First-principles data

crystal, case, functional, remark, result
fluorinated β-Ga2O3(010) with 11.6×10¹⁴ F/cm², "ligand transfer F* + AlCl(CH3)2 → Cl* + AlF(CH3)2, which hands Cl to a top Ga atom (originally bonded to 3 F and 2 O), 1.37 nm² supercell", rev-vdW-DF2//r2SCAN+rVV10, "r2SCAN+rVV10 missed its lab check on barriers; a higher saddle may lie on the way; a lower path may exist; a more strongly bound state lies off this path; the ligand ends on another atom; the surface is metastable, as it has a lower form", "overall barrier (largest rise from any state to a later one, desorption included) 1.41 eV"
H penetration into Mo(100), "most weakly bound H adatom at a coverage of 15.1 atoms/nm² (12 per cell), the rest remaining adsorbed, from its most stable surface site to its most stable subsurface site within 2.15 Å of the surface", BEEF-vdW on rescaled rev-vdW-DF2 geometries, not checked against measurements, overall barrier (without zero-point energy) 1.12 eV
CuCl(110), "ligand transfer Cl* + Zn(CH3)2 → CH3* + ZnCl(CH3), which hands CH3 to a top Cu atom (originally bonded to 3 Cl), 1.60 nm² cell", ωB97M-V//r2SCAN+rVV10, "r2SCAN+rVV10 missed its lab check on barriers; a lower path may exist; the product has a lower form; the whole slab distorted, so it may not be the real surface", "overall barrier (largest rise from any state to a later one, desorption included) 1.53 eV"
clean InP(110) slab, "etch step *PH2 + *PH → *P + PH3(g) (PH3 forming from PH2 and a neighbouring PH; once the site has reacted with 3 HF), 1.47 nm² supercell", rev-vdW-DF2//r2SCAN+rVV10, not checked against measurements; a better way to the gas may need less; a higher saddle may lie on the way; the initial surface may have a lower form; the reference surface relaxed to a lower form; the saddle covers only a later part of the step, "overall barrier (largest rise from any state to a later one, desorption included) 1.57 eV"